Calculations on Sr2HfO4 (space group I41/acd) with DFT (r2SCAN) yield a principal EFG component V$_{zz}$ at the Sr site of -9.60 ×10²¹ V/m², an asymmetry parameter of the electric field gradient at Sr of 0.66, a size of the Sr NMR quadrupolar coupling C$_{Q}$ of 70.8 MHz, a highest zero-field quadrupole resonance frequency of the Sr nuclei of 11.4 MHz, a principal EFG component V$_{zz}$ at the Hf site of 4.39 ×10²¹ V/m² and an asymmetry parameter of the electric field gradient at Hf of 0.00.
With DFT (r2SCAN), we obtain for Ba2Pt3Sn4Ge (space group P-4m2) a NN Pt–Sn separation of 2.69 Å, a NN Sn–Ge separation of 2.78 Å and a NN Ba–Pt separation of 3.57 Å.